{"compound": "NaRhGe2O6", "space_group": "P-31m", "system": "temperature: 300", "method": "Boltzmann equation in PET-MAD, on a structure that the potential relaxed and DFT didn't", "κ_L along the highest-κ_L direction (BTE, MLIP, 300 K) [W/m·K]": 7.67, "lattice contribution to the thermal conductivity at 300 K, minimized over direction (Boltzmann equation, ML interatomic potential) [W/m·K]": 0.70, "max/min LTC anisotropy at 300 K (MLIP-BTE)": 11.01, "average lattice thermal conductivity without isotope scattering at 300 K from the Boltzmann transport equation with a machine-learned interatomic potential [W/m·K]": 5.45, "average phonon linewidth-to-frequency ratio at 300 K from the Boltzmann transport equation with a machine-learned interatomic potential [%]": 5.46, "coherence fraction κ_C/κ_L at 300 K (MLIP, BTE) [%]": 7.83}
{"compound": "Al2RbGeAs", "space_group": "#156", "system": "temperature: 300", "method": "Boltzmann equation in PET-MAD, on a structure that the potential relaxed and DFT didn't", "κ_L along the highest-κ_L direction (BTE, MLIP, 300 K) [W/m·K]": 4.16, "lattice contribution to the thermal conductivity at 300 K, minimized over direction (Boltzmann equation, ML interatomic potential) [W/m·K]": 1.79, "max/min LTC anisotropy at 300 K (MLIP-BTE)": 2.33, "average lattice thermal conductivity without isotope scattering at 300 K from the Boltzmann transport equation with a machine-learned interatomic potential [W/m·K]": 3.41, "coherence fraction κ_C/κ_L at 300 K (MLIP, BTE) [%]": 1.83, "4ph share of the total scattering rate of heat-carrying phonons at 300 K (phonon BTE with an ML potential) [%]": 15.9}